LAK on r2SCAN geometries run on Ga2O3 (amorphous), O atom (bonded to 3 Ga; 2.08 Å from the defect) at an O vacancy (charge +2; the missing O was bonded to 3 Ga; nearest metals Ga at 2.4 Å, Ga at 2.7 Å, Ga at 2.8 Å, Ga at 3.0 Å and Ga at 3.0 Å) (remark: such values missed their lab check; a learned potential made the glass) finished: ¹⁷O QCC (C_Q) = 5.79 MHz
HSE06 on r2SCAN geometries run on amorphous In-Ga-Zn oxide (In:Ga:Zn = 2:3:1), O atom (bonded to 1 In, 1 Ga and 1 Zn at 1.89 to 2.07 Å), defect-free, quenched sample 5 (remark: such values missed their lab check; a learned potential made the glass) finished: ¹⁷O QCC (C_Q) = 5.06 MHz
r2SCAN run on amorphous GaZnO_x (Ga/Zn = 5/1), O atom (bonded to 3 Ga; 3.18 Å from the defect) at interstitial H (charge -1; as a hydroxyl; nearest metals Ga at 2.2 Å, Zn at 2.5 Å, Ga at 2.5 Å, Ga at 2.7 Å and Ga at 3.1 Å) (remark: such values missed their lab check; a learned potential made the glass; metals trap two of the electrons; includes a lasting rearrangement of the glass) finished: ¹⁷O QCC (C_Q) = 5.47 MHz, EFG asymmetry parameter η = 0.25
HSE06 on r2SCAN geometries run on amorphous InZnO_x (In/Zn = 2/1), O atom (bonded to 4 In; 3.39 Å from the defect) at an O vacancy (charge +2; the missing O was bonded to 3 In and 1 Zn; nearest metals In at 2.0 Å, Zn at 2.4 Å, In at 2.5 Å, In at 2.6 Å and Zn at 3.2 Å) (remark: such values missed their lab check; a learned potential made the glass; the sign means little, as η is near 1) finished: ¹⁷O QCC (C_Q) = 2.01 MHz
LAK on r2SCAN geometries run on amorphous InZnO_x (In/Zn = 1/2), O atom (neighbours In at 2.19 Å (which has 6 O), In at 2.19 Å (6 O), In at 2.26 Å (6 O), In at 2.39 Å (6 O); 2.49 Å from the defect) at interstitial H (charge -1; as H on metal; nearest metals Zn at 1.6 Å, In at 1.9 Å, Zn at 2.1 Å, Zn at 2.6 Å and Zn at 3.2 Å) (remark: such values missed their lab check; a learned potential made the glass; usually not the lowest form at this charge) finished: ¹⁷O QCC (C_Q) = 2.68 MHz, EFG asymmetry parameter η = 0.47
r2SCAN run on amorphous In-Ga oxide (In:Ga = 1:1), O atom (bonded to 3 In and 1 Ga; 3.73 Å from the defect) at interstitial H (charge -1; as a hydroxyl; nearest metals Ga at 2.4 Å, Ga at 2.6 Å, Ga at 2.6 Å, In at 2.7 Å and In at 3.4 Å) (remark: such values missed their lab check; a learned potential made the glass; metals trap two of the electrons, and in HSE06 such forms are almost never as stable as charge +1) finished: ¹⁷O QCC (C_Q) = -2.10 MHz, EFG asymmetry parameter η = 0.10
HSE06 on r2SCAN geometries run on amorphous In-Zn oxide (In:Zn = 5:1), O atom (bonded to 1 In and 3 Zn; 2.78 Å from the defect) at interstitial H (charge +1; as a hydroxyl; nearest metals In at 2.7 Å, Zn at 2.7 Å, In at 2.8 Å, In at 2.9 Å and In at 3.2 Å) (remark: such values missed their lab check; a learned potential made the glass; includes a lasting rearrangement of the glass) finished: ¹⁷O QCC (C_Q) = 3.38 MHz
LAK on r2SCAN geometries run on amorphous In-Ga oxide (In:Ga = 2:1), O atom (bonded to 3 In and 1 Ga; 2.78 Å from the defect) at interstitial H (charge -1; as a hydroxyl; nearest metals Ga at 2.4 Å, In at 2.5 Å, In at 2.7 Å, In at 2.7 Å and In at 2.8 Å) (remark: such values missed their lab check; a learned potential made the glass; metals trap two of the electrons, and in HSE06 such forms are almost never as stable as charge +1; the sign means little, as η is near 1) finished: ¹⁷O QCC (C_Q) = 2.09 MHz
LAK on r2SCAN geometries run on amorphous Ga-Zn oxide (Ga:Zn = 1:2), O atom (bonded to 1 Ga and 3 Zn; 3.94 Å from the defect) at interstitial H (charge -1; as a hydroxyl; nearest metals Ga at 2.3 Å, Ga at 2.5 Å, Ga at 2.5 Å, Zn at 3.0 Å and Zn at 3.5 Å) (remark: such values missed their lab check; a learned potential made the glass; metals trap two of the electrons, and in HSE06 such forms are almost never as stable as charge +1) finished: ¹⁷O QCC (C_Q) = -2.61 MHz
LAK on r2SCAN geometries run on amorphous In-Ga-Zn-O (In:Ga:Zn = 10:1:1), O atom (neighbours Ga at 1.88 Å (which has 4 O), In at 2.10 Å (6 O), In at 2.25 Å (5 O), Zn at 2.44 Å (5 O); 3.33 Å from the defect) at an O vacancy (charge +2; the missing O was bonded to 3 In and 1 Ga; nearest metals Ga at 2.0 Å, In at 2.3 Å, In at 2.4 Å, In at 2.9 Å and In at 3.5 Å) (remark: such values missed their lab check; a learned potential made the glass; includes a lasting rearrangement of the glass) finished: ¹⁷O QCC (C_Q) = 4.02 MHz, EFG asymmetry parameter η = 0.35
LAK on r2SCAN geometries run on amorphous In-Ga-Zn oxide (In:Ga:Zn = 1:2:1), O atom (bonded to 1 In, 1 Ga and 2 Zn; 3.76 Å from the defect) at an O vacancy holding one H (charge +1; as H on metal; the missing O was bonded to 1 In and 2 Zn; nearest metals Zn at 1.9 Å, In at 1.9 Å, Zn at 1.9 Å, Ga at 3.5 Å and Ga at 3.7 Å) (remark: such values missed their lab check; a learned potential made the glass; includes a lasting rearrangement of the glass; the sign means little, as η is near 1) finished: ¹⁷O QCC (C_Q) = -1.18 MHz
HSE06 on r2SCAN geometries run on amorphous In-Ga-Zn-O (In:Ga:Zn = 2:1:1), O atom (bonded to 3 In and 1 Ga; 3.32 Å from the defect) at an O vacancy holding one H (charge -1; as H on metal; the missing O was bonded to 1 In, 1 Ga and 1 Zn; nearest metals Ga at 1.5 Å, In at 1.9 Å, Zn at 2.4 Å, Ga at 3.4 Å and Ga at 3.6 Å) (remark: such values missed their lab check; a learned potential made the glass; it may ionize in a larger cell; metals trap two of the electrons, and in HSE06 such forms are almost never as stable as charge +1) finished: ¹⁷O QCC (C_Q) = -2.42 MHz
HSE06 on r2SCAN geometries run on amorphous InZnO_x (In/Zn = 1/5), O atom (bonded to 1 In and 2 Zn; 1.55 Å from the defect) at interstitial H (charge -1; as a hydroxyl; nearest metals Zn at 2.4 Å, Zn at 2.6 Å, Zn at 2.7 Å, Zn at 2.9 Å and Zn at 3.0 Å) (remark: such values missed their lab check; a learned potential made the glass; it may ionize in a larger cell; metals trap two of the electrons, and in HSE06 such forms are almost never as stable as charge +1) finished: ¹⁷O QCC (C_Q) = 3.13 MHz
HSE06 on r2SCAN geometries run on amorphous GaZnO_x (Ga/Zn = 1/1), O atom (bonded to 2 Ga and 1 Zn at 1.79 to 1.94 Å), non-defective cell, melt-quench realization 4 (remark: such values missed their lab check; a learned potential made the glass) finished: ¹⁷O QCC (C_Q) = 5.65 MHz
LAK on r2SCAN geometries run on amorphous In-Ga oxide (In:Ga = 1:5), O atom (bonded to 3 Ga; 3.73 Å from the defect) at an O vacancy (charge +2; the missing O was bonded to 3 Ga; nearest metals Ga at 2.1 Å, Ga at 2.4 Å, Ga at 3.0 Å, Ga at 3.1 Å and Ga at 3.6 Å) (remark: such values missed their lab check; a learned potential made the glass; includes a lasting rearrangement of the glass) finished: ¹⁷O QCC (C_Q) = 4.69 MHz
HSE06 on r2SCAN geometries run on amorphous InGaO_x (In/Ga = 1/2), O atom (bonded to 1 In and 2 Ga; to 2 In and 1 Ga without the defect; 2.49 Å from the defect) at an O vacancy (charge +2; the missing O was bonded to 3 Ga; nearest metals Ga at 2.2 Å, Ga at 2.6 Å, Ga at 2.6 Å, Ga at 3.1 Å and Ga at 3.2 Å) (remark: such values missed their lab check; a learned potential made the glass; includes a lasting rearrangement of the glass) finished: ¹⁷O QCC (C_Q) = 6.40 MHz